Calculated properties

Q: What does r2SCAN ΔSCF on r2SCAN+rVV10 geometries give for a C atom (bonded to F and 2 C; one of 2 alike) of intact adsorbed hexafluorobutadiene on clean Al(111) surface (adsorbed at a surface density of 0.91 × 10¹⁴ per cm²) (remark: not checked against measurements; at best metastable, as a reacted form is lower)?
A: The core-level C 1s binding-energy shift (relative to C bonded to 2 C and F in gaseous C4F6, after adding the adsorbate-free surface's work function) is -3.82 eV, the initial-state part of the C 1s shift (relative to C bonded to 2 C and F in gaseous C4F6, after adding the adsorbate-free surface's work function) is -0.98 eV and the final-state (screening) part of the C 1s shift (relative to C bonded to 2 C and F in gaseous C4F6, after adding the adsorbate-free surface's work function) is -2.84 eV.

Q: What does HSE06 ΔSCF on r2SCAN+rVV10 geometries give for a C atom (bonded to 3 H and O) of intact adsorbed MeOH on hydroxyl-covered monoclinic HfO2(001) with a bridging OH density of 7.6 × 10¹⁴ cm⁻² (adsorbed at a surface density of 0.95 × 10¹⁴ per cm²) (remark: not checked against measurements)?
A: The C 1s binding energy shift relative to C bonded to 3 H and O in gas-phase methanol is -0.30 eV.

Task: estimate the r2SCAN ΔSCF on r2SCAN+rVV10 geometries result for a C atom (bonded to O and Co; one of 4 alike) of intact adsorbed dicobalt hexacarbonyl tert-butylacetylene on Ir(111)-(2×2) with 0.25 ML of O in fcc sites (adsorbed at a surface density of 0.98 × 10¹⁴ per cm²) (remark: not checked against measurements; at best metastable, as a reacted form is lower; a charge-transfer final state, so the main line may lie higher).
Answer: core-level C 1s binding-energy shift (relative to C bonded to O and Co in gaseous CCTBA, a mean over 6 such atoms, after adding the adsorbate-free surface's work function) -1.08 eV and final-state (screening) part of the C 1s shift (relative to C bonded to O and Co in gaseous CCTBA, a mean over 6 such atoms, after adding the adsorbate-free surface's work function) -2.10 eV

Q: What does PBEsol ΔSCF on r2SCAN+rVV10 geometries give for a C atom (bonded to 2 H and 2 C) of intact adsorbed (2,4-dimethylpentadienyl)(ethylcyclopentadienyl)ruthenium on bare Mo(110) (coverage 0.89 per nm²) (remark: not checked against measurements; partly dissociated, with a bond stretched by over 18%)?
A: The core-level C 1s binding-energy shift (relative to C bonded to 2 H and 2 C in gaseous Ru(EtCp)(dmpd), after adding the adsorbate-free surface's work function) is -0.68 eV.

Task: estimate the r2SCAN ΔSCF on r2SCAN+rVV10 geometries result for a C atom (bonded to 3 H and N; one of 10 alike) of intact adsorbed Ta(NMe2)5 on a-Al2O3 functionalized with OH at 7.2 groups/nm² (adsorbed at a surface density of 0.45 × 10¹⁴ per cm²) (remark: not checked against measurements; one small patch, and a learned potential made the glass; the surface is metastable, as it has a lower form; partly dissociated, with a bond stretched by over 18%; at best metastable, as a reacted form is lower; a bond of the surface opens).
Answer: carbon 1s core-level binding-energy shift relative to C bonded to 3 H and N in gaseous Ta[N(CH3)2]5 -0.37 eV, initial-state part of the C 1s shift (relative to C bonded to 3 H and N in gaseous Ta(NMe2)5) 0.33 eV and final-state (screening) part of the C 1s shift (relative to C bonded to 3 H and N in gaseous Ta(NMe2)5) -0.70 eV

Q: What does r2SCAN ΔSCF on r2SCAN+rVV10 geometries give for a C atom (in C5HF6O2; bonded to O and 2 C; one of 2 alike) of reacted hexafluoroacetylacetone (enol) (split into C5HF6O2 (on Zn) and H (on O)) on bare wurtzite ZnO(10-10) (coverage 0.75 per nm²) (remark: not checked against measurements; other products may be lower; less sure, as electrons probably drifted into a level that the hole pulls down)?
A: The core-level C 1s binding-energy shift (relative to C bonded to O and 2 C in gaseous Hhfac, a mean over 2 such atoms) is -1.94 eV and the final-state (screening) part of the C 1s shift (relative to C bonded to O and 2 C in gaseous Hhfac, a mean over 2 such atoms) is -1.57 eV.

Q: What does PBEsol ΔSCF on HSE06 geometries give for a C atom (bonded to 4 Si at 1.84 to 1.89 Å; 1.9 Å from the defect's centre; 0.3 Å into the 4H-SiC from the interface) at a Si dangling bond (backed by three C) (charge 0; spin moment 1 μB; 0.3 Å into the 4H-SiC from the interface) in a stack of SiO2 film on (1-100)-oriented 4H-SiC (remark: atoms' shifts narrowly missed their lab check; one small model of the interface; the mean of any spin-split line)?
A: The C 1s chemical shift relative to the same atom in the absence of the defect is 0.02 eV.

Q: What does PBEsol ΔSCF on r2SCAN+rVV10 geometries give for a C atom (in C2H6N; bonded to 3 H and N; C-N 1.46 Å) of reacted Sn(NMe2)4 (split into C4H12N2Sn (on Al and N), C2H6N (on Al and N) and C2H6N (on Al)) on clean AlN(10-10) slab (adsorbed at a surface density of 0.59 × 10¹⁴ per cm²) (remark: not checked against measurements; other products may be lower)?
A: The C 1s binding energy shift with respect to C bound to 3 H and one N in gas-phase TDMASn is -0.87 eV.

Task: estimate the HSE06 ΔSCF on r2SCAN geometries result for a substitutional Bi impurity adjacent to a substitutional C impurity in germanium (Ge) (at the measured lattice, charge +1, atom: C with 3 Ge at 2.08 Å and 1 Bi at 2.39 Å, part of the defect) (remark: such values missed their lab check; one k-point can split like atoms by about 0.3 eV).
Answer: C 1s core-level shift with respect to C_Ge in the 0 charge state 0.23 eV

Task: estimate the HSE06 ΔSCF on r2SCAN+rVV10 geometries result for a C atom (in CH3; bonded to 3 H, and to Si of the surface) of reacted AlMe2(OiPr) (split into C4H10AlClO (with Cl from the slab, with no bond to the surface) and CH3 (on Si)) on Si(100)-(2×1):Cl with Cl–Si–Si–Cl dimers (adsorbed at a surface density of 0.85 × 10¹⁴ per cm²) (remark: not checked against measurements; other products may be lower).
Answer: C 1s binding energy shift relative to C bonded to 3 H and Al in gas-phase AlMe2(OiPr) -0.23 eV

Q: What does r2SCAN ΔSCF on r2SCAN+rVV10 geometries give for a C atom (in C11H24N3Zr; bonded to 3 H and N; one of 6 alike) of reacted ZrCp(NMe2)3 (turned into C11H24N3Zr (with H from the slab, on O)) on α-cristobalite SiO2(101) with 4.9 Q³ silanols/nm² (adsorbed at a surface density of 0.61 × 10¹⁴ per cm²) (remark: not checked against measurements; other products may be lower)?
A: The C 1s binding energy shift with respect to C bound to 3 H and one N in gas-phase CpZr(NMe2)3 is 0.29 eV and the initial-state part of the C 1s shift (relative to C bonded to 3 H and N in gaseous ZrCp(NMe2)3) is 0.90 eV.

Task: estimate the r2SCAN ΔSCF on r2SCAN+rVV10 geometries result for a C atom (bonded to 2 H, O and C) of intact adsorbed EtOH on hydroxylated anatase TiO2(001), with 4.7 terminal OH per nm² (coverage 0.78 per nm²) (remark: not checked against measurements; the real surface's full reconstruction is left out).
Answer: C 1s CLS relative to the free EtOH molecule, C bound to 2 H, O and C -0.04 eV, initial-state part of the C 1s shift (relative to C bonded to 2 H, O and C in gaseous EtOH) 1.28 eV and final-state (screening) part of the C 1s shift (relative to C bonded to 2 H, O and C in gaseous EtOH) -1.32 eV

Q: What does r2SCAN ΔSCF on r2SCAN+rVV10 geometries give for a C atom (bonded to 2 H, N and C; C-N 1.47 Å, C-C 1.53 Å; one of 3 alike) of intact adsorbed Zr(NEtMe)4 on clean Ru(0001) surface (adsorbed at a surface density of 0.63 × 10¹⁴ per cm²) (remark: not checked against measurements)?
A: The core-level C 1s binding-energy shift (relative to C bonded to 2 H, N and C in gaseous Zr(NEtMe)4, after adding the adsorbate-free surface's work function) is -0.32 eV, the initial-state part of the C 1s shift (relative to C bonded to 2 H, N and C in gaseous Zr(NEtMe)4, after adding the adsorbate-free surface's work function) is 2.21 eV and the final-state (screening) part of the C 1s shift (relative to C bonded to 2 H, N and C in gaseous Zr(NEtMe)4, after adding the adsorbate-free surface's work function) is -2.53 eV.

Task: estimate the PBEsol ΔSCF on r2SCAN geometries result for a substitutional C impurity at the O site adjacent to a substitutional C impurity at the O site in monoclinic zirconium(IV) oxide (charge 0, on the O site with 4 Zr at 2.15 to 2.27 Å and the O site with 3 Zr at 2.05 to 2.16 Å, atom: C with 1 C at 1.37 Å and 4 Zr at 2.16 to 2.52 Å, part of the defect) (remark: such values missed their lab check; less sure, as charge may have moved towards the hole).
Answer: C 1s core-level binding energy shift relative to interstitial C in charge state +4 -8.57 eV

Task: estimate the PBEsol ΔSCF on r2SCAN+rVV10 geometries result for a C atom (bonded to H and 2 C, and to Ta of the surface; C-C 1.47 to 1.57 Å, C-surface Ta 2.28 Å) of intact adsorbed MgCp2 on bare cubic TaN(100), distorted (coverage 0.65 per nm²) (remark: not checked against measurements; the thin slab distorts; the surface is metastable, as it has a lower form; partly dissociated, with a bond stretched by over 18%; the slab is probably too thin, so it may be 0.4 eV off).
Answer: core-level C 1s binding-energy shift (relative to C bonded to H, 2 C and Mg in gaseous MgCp2, after adding the adsorbate-free surface's work function) -2.52 eV